Computed values

HSE06 on r2SCAN geometries gives a Zn atom (bonded to 4 O; to 5 O without the defect; 2.20 Å from the defect) at an O vacancy (charge 0; the missing O was bonded to 1 Ga and 2 Zn; nearest metals Ga at 1.5 Å, Zn at 1.5 Å, Zn at 2.2 Å, Ga at 3.2 Å and Ga at 3.6 Å) in amorphous InGaZnO4 (remark: such values missed their lab check; a learned potential made the glass) a quadrupole coupling C_Q of ⁶⁷Zn of 13.2 MHz.